W$_2$RuIr in I4/mmm, No. 139 by DFT-LDA -> formation energy -0.14 eV/atom
Ta$_4$WMo in P4/mmm, No. 123 by PET-MAD-S 1.6 (machine-learned potential) -> formation energy -0.12 eV/atom
AlB$_4$N$_3$P$_2$ in Imm2, No. 44 by r²SCAN -> formation energy -0.34 eV/atom
ScPdP in P-62m by r²SCAN+rVV10 -> formation energy -1.35 eV/atom